Calculated properties

| formula | symmetry | method | N-site bond length averaged over the 4 nearest neighbours [Å] |
|---|---|---|---|
| monoclinic Ga₃In₃N₄Sb₂ | Cm | PBEsol | 2.089 |
| monoclinic Ga₄N₃As | Cm | PBE | 2.048 |
| Ga5AlN6 | Pm | PBEsol | 1.939 |
| monoclinic Al₃Ga₂N₂As₃ | Cm | PBEsol | 2.011 |
| monoclinic Al₃Ga₃InN₇ | Cm | PBEsol | 1.957 |
| InGaNAs | Cm | r2SCAN | 2.188 |
| monoclinic Ga₅InN₃Sb₃ | Cm | PBEsol | 1.986 |
| monoclinic Al₂Ga₂N₃Sb | Pm | r2SCAN | 1.993 |